DFT results

| crystal | space group | system | theory | result |
|---|---|---|---|---|
| Ba2ZnAs2 | Ibam | start: r²SCAN | G0W0 from r2SCAN | minimum direct band gap E<sub>g</sub> (G0W0 on r2SCAN) 1.53 eV; E<sub>g</sub>,dir − E<sub>g</sub> (G0W0 on r2SCAN) 0.15 eV |
| Ba2Hf3O8 | C2/m | interstitial Cl | r2SCAN meta-GGA | Cl–host binding energy for a single guest atom -1.24 eV; volume change on inserting one Cl atom 14.6 Å³; change in total magnetization of the cell upon insertion of one Cl atom 1 Bohr magnetons |
| Ga2Ti2O7 | P2/m | - | HSE06 hybrid DFT | theoretical band gap 3.87 eV |
| triclinic Zn<sub>8</sub>Ge<sub>8</sub>Te<sub>8</sub>SO<sub>47</sub> | P1 | - | PBE0 | E<sub>form</sub> -1.27 eV per atom |